Computed values

Y₂Cu₂Si₃ [Cmcm, no. 63] by r2SCAN (remark: metallic, and in good metals electrons carry most of the heat) => K/G 1.41, compressional wave velocity 6.38 km s⁻¹, transverse sound velocity 3.85 km s⁻¹, mean acoustic wave velocity 4.26 km s⁻¹, Debye temperature 491 K, minimum lattice thermal conductivity κ_min 1.2 W/m·K